Simulation summary

tetragonal MgCs3Cl5 (space group I4/mcm)
functional: r²SCAN+rVV10
atomic volume: 33.8 A^3/atom

cubic W7Ta (space group Im-3m)
functional: r2SCAN meta-GGA
atomic volume: 16.1 A^3/atom

tetragonal CoFe3 (space group P4/mmm)
functional: r2SCAN meta-GGA
atomic volume: 11.5 A^3/atom

trigonal In6Cu2Ni (space group P-3m1)
functional: r2SCAN meta-GGA
atomic volume: 20.3 A^3/atom

tetragonal Zn9Ru2Ba (space group I41/amd)
functional: r²SCANh
atomic volume: 16.7 A^3/atom

monoclinic Ti9Al2Ni4O25 (space group P21/m)
functional: r²SCAN+U
atomic volume: 11.1 A^3/atom

tetragonal CoPrB4 (space group I4/mmm)
functional: r2SCAN meta-GGA
atomic volume: 10.7 A^3/atom

tetragonal Cd2Li2PCl3 (space group P-4m2)
functional: r²SCAN+rVV10
atomic volume: 22.9 A^3/atom